compound, space group, functional, result
TiWC, "P3m1, no. 156", MACE-MPA-0 (machine-learned potential), elastic constant C44 85.81 GPa; Poisson's ratio (Hill average) 0.315; longitudinal speed of sound in a polycrystal 6.136 km/s; transverse speed of sound in a polycrystal 3.190 km/s; elastic Debye temperature 459.4 K
ordered In0.5Ga0.5AlO3, "P-3m1, no. 164", MACE-MPA-0 (machine-learned potential), elastic constant C44 118.6 GPa; Poisson's ratio (Hill average) 0.295; longitudinal speed of sound in a polycrystal 7.626 km/s; transverse speed of sound in a polycrystal 4.114 km/s; elastic Debye temperature 623.7 K
ordered InGa0.5Al0.5O3, "R3, no. 146", MACE-MPA-0 (machine-learned potential), elastic constant C44 75.43 GPa
ScYN2, "P4/mmm, no. 123", DFT (PBE), elastic constant C44 138.7 GPa; Poisson's ratio (Hill average) 0.198; longitudinal speed of sound in a polycrystal 8.333 km/s; transverse speed of sound in a polycrystal 5.113 km/s; elastic Debye temperature 710.6 K